DFT results

When a Ga atom (bonded to 4 O; 2.82 Å from the defect) at interstitial H (charge -1; as a hydroxyl; nearest metals In at 2.5 Å, In at 2.6 Å, In at 2.7 Å, Ga at 2.8 Å and Ga at 3.1 Å) in amorphous In-Ga oxide (In:Ga = 2:1) is calculated with HSE06 on r2SCAN geometries (remark: such values missed their lab check; a learned potential made the glass; metals trap two of the electrons, and in HSE06 such forms are almost never as stable as charge +1; includes a lasting rearrangement of the glass; the sign means little, as η is near 1), the quadrupole coupling C_Q of ⁷¹Ga is 18.4 MHz.
When an O atom (in C9H21O3Ti; bonded to C and Ti; one of 3 alike) of the adsorbed product of the step O-SiMe3* + Ti(OiPr)4 → O-Ti(OiPr)3* + SiMe3(OiPr) (earlier: SiMe3(NMe2) binds at O-H and loses NMe2 as HNMe2) on SiO2(101) (α-cristobalite, single SiOH: 4.9 nm⁻²) (coverage 0.61 per nm²) is calculated with r2SCAN on r2SCAN+rVV10 geometries (remark: the product may have lower forms), the Bader charge of O (ground state) is -1.12 e, the Bader charge of O (with the core hole, counting its charge) is -0.68 e, the adsorbate's gain of Bader electrons with the core hole (which overstates the charge transfer) is 0.15 and the range of the initial-state O 1s shifts over the like atoms (highest less lowest) is 0.13 eV.